ωB97M-V//ωB97X-D3(BJ) run on the gas-phase dissociation NbMe⁺ → Nb⁺ + CH3 (remark: not checked against measurements; an atom's spin-orbit lowering may be too small) finished: energy of dissociation at 0 K = 2.51 eV
ωB97M-V//ωB97X-D3(BJ) run on the gas-phase dissociation WH2F2⁻ → WHF2⁻ + H (remark: not checked against measurements; a ground state's spin is unsure) finished: energy of dissociation at 0 K = 2.74 eV
ωB97M-V//ωB97X-D3(BJ) run on the gas-phase dissociation Mo(PhEt)(CO)2⁺ → Mo(CO)2 + PhEt⁺, PhEt: ethylbenzene (remark: not checked against measurements; a ground state's spin is unsure) finished: energy of dissociation at 0 K = 5.17 eV
ωB97M-V//ωB97X-D3(BJ) run on the gas-phase dissociation MoCl2(CO)2⁺ → MoCl(CO)2⁺ + Cl (remark: not checked against measurements; a ground state's spin is unsure) finished: energy of dissociation at 0 K = 3.49 eV
ωB97M-V//ωB97X-D3(BJ) run on gas-phase dissociation AlF3(NHMe2)⁻ (in loosely held pieces) → AlF2(NHMe2) + F⁻ (remark: not checked against measurements; the ion is at best metastable; a dipole-bound anion wouldn't show in this basis) finished: energy of dissociation at 0 K = 3.16 eV
ωB97M-V//ωB97X-D3(BJ) run on gas-phase dissociation SiF2(OSiMe3)⁻ → SiF2⁻ + OSiMe3 (remark: not checked against measurements) finished: energy of dissociation at 0 K = 5.51 eV
ωB97M-V//ωB97X-D3(BJ) run on the gas-phase dissociation TeMe2⁻ → TeMe + CH3⁻ (remark: not checked against measurements; the ion is at best metastable) finished: energy of dissociation at 0 K = 1.61 eV
ωB97M-V//ωB97X-D3(BJ) run on gas-phase dissociation GaMe(OH2)⁺ → GaMe⁺ + H2O (remark: not checked against measurements) finished: energy of dissociation at 0 K = 1.04 eV
ωB97M-V//ωB97X-D3(BJ) run on reaction Rh(SiH3)(CO)3⁺(g) → Rh(CO)3(g) + SiH3⁺(g) (remark: not checked against measurements) finished: energy of dissociation at 0 K = 2.82 eV
ωB97M-V//ωB97X-D3(BJ) run on the gas-phase dissociation AsH(CF3)⁻ → AsH⁻ + CF3 (remark: not checked against measurements) finished: energy of dissociation at 0 K = 3.46 eV
ωB97M-V//ωB97X-D3(BJ) run on the gas-phase dissociation GaH(OH2)⁺ → GaH⁺ + H2O (remark: not checked against measurements) finished: energy of dissociation at 0 K = 1.33 eV
ωB97M-V//ωB97X-D3(BJ) run on gas-phase dissociation CF3CH=CHCF3⁻ → CF3CHCHCF2 + F⁻, parent molecule: (E)-1,1,1,4,4,4-hexafluoro-2-butene (remark: not checked against measurements) finished: energy of dissociation at 0 K = 1.97 eV
ωB97M-V//ωB97X-D3(BJ) run on the gas-phase dissociation RhCp(py)⁻ (rearranged) → Rh(py) + Cp⁻, py: pyridine (remark: not checked against measurements) finished: energy of dissociation at 0 K = 2.40 eV
ωB97M-V//ωB97X-D3(BJ) run on anion fragmentation (AlCl(OH)⁻ → AlCl + OH⁻, gas phase) (remark: not checked against measurements) finished: energy of dissociation at 0 K = 3.55 eV
ωB97M-V//ωB97X-D3(BJ) run on W(CO)2(N2)⁺ → W(CO)(N2)⁺ + CO (gas phase) (remark: not checked against measurements; unsure, as CCSD(T) disagrees) finished: energy of dissociation at 0 K = 1.63 eV
ωB97M-V//ωB97X-D3(BJ) run on Cl loss from CoCl(NH2)⁺ to give Co(NH2)⁺ in the gas phase (remark: not checked against measurements; a ground state's spin is unsure) finished: energy of dissociation at 0 K = 2.50 eV